{"formula": "the 180° domain wall on (100) in polar orthorhombic (Pca21) ZrO2", "case": "with the tetragonal pattern kept and the polar layers shifted by half a cell, strained across the polar axis by 0% along a and +3% along b", "xc": "r2SCAN+rVV10", "mean bond length of Zr (inside a domain) [Å]": 2.175, "mean bond length of Zr (at the wall) [Å]": 2.190}